Calculated properties

ScCu$_2$GaO$_4$ [P$\bar{3}$m1, No. 164] was studied in DFT-PBEsol (remark: without LO-TO splitting), where its highest zone-center phonon equals 744 cm-1.
LiYSeTe [P3m1, No. 156] was studied in DFT-PBE, where its volume equals 26.2 Å³/atom.
Within WC, Ga$_5$ScN$_6$ [Cm, No. 8] is found to have a theoretical smallest direct gap of 2.176 eV.
Hf$_2$ZrGeO$_8$ [R3m, No. 160] was studied in DFT-r2SCAN (remark: doubtful), where its electron effective mass equals 1.68 m_e.